Simulation summary

At the r²SCAN+rVV10 level, a manganese-on-zirconium substitution in CsCl-type ZrRu (1 of 16 replaced) shows a substitution energy of 0.94 eV.

At the DFT-PBEsol level, a sulfur-on-phosphorus substitution (site 2 of 3) in InGa<sub>5</sub>P<sub>3</sub>As<sub>3</sub> in Cm (11.1% S-doped) shows a lattice constant a of 13.21 Å, a lattice constant b of 3.988 Å, a lattice constant c of 11.26 Å, a mean distance from the doped site to its 4 nearest neighbours of 2.482 Å and a change in volume per atom of 0.680 %.

At the RPBE level, a fluorine-on-oxygen substitution in SnSiO<sub>4</sub> in I-4 (12.5% F-doped) shows a net spin moment of the cell of 1 μB and a largest spin moment on one atom of 0.453 μB.

At the DFT-PBEsol level, chalcopyrite copper gallium diselenide (110) (3.9 Å thick) shows an electron affinity of 3.69 eV. Measurements on CuGaSe2 (I-42d) find an electron affinity of 4 eV.

At the HSE06@PBE level, SnGe<sub>4</sub>STe<sub>4</sub> (010) in Cm (4.2 Å thick) shows a calculated smallest direct gap of 1.364 eV.

According to DFT (LDA), B2 FeCo in Pm-3m (remark: doubtful: it includes the strain energy of another functional's geometry) has an energy of mixing from Fe and Co in the Im-3m structure of -93.62 meV/atom.

According to DFT-PBE, a 2D slab of GaSe (gallium selenide) has an electron affinity of 3.61 eV.

According to DFT-r2SCAN, NaSbTe<sub>2</sub> (11-20) in P3m1 (13.0 Å thick) (remark: doubtful: the cells may differ in a second way, such as a distortion that only some of them made, so their differences needn't come from the stated change) has an electron affinity of 4.37 eV.

At the vdW-DF level, a sheet of GaS in R-3m (2 layers) shows an ionization potential of 5.80 eV. Experimentally, GaS (P63/mmc) has an ionisation energy of 6.5 eV.

At the optB86b-vdW level, K<sub>2</sub>Au<sub>3</sub> (100) in Immm (9.7 Å thick) (remark: doubtful: it includes the strain energy of another functional's geometry) shows a surface energy of 0.50 J/m².

According to PBE+D3(BJ), a 2D slab of Hf<sub>3</sub>ZrS<sub>8</sub> in P2/m (1 monolayer) has a mean distance to the nearest neighbour of 2.547 Å, a height between the outermost atoms of 2.923 Å, a lattice constant a of 3.628 Å and a lattice constant b of 12.55 Å.

According to DFT-PBEsol, CdZnTe<sub>2</sub> (110) in I-42d (8.9 Å thick) has a mean distance to the nearest neighbour of 2.645 Å, a distance between the film's outermost nuclei of 7.340 Å and a shortest distance between two atoms of 2.580 Å.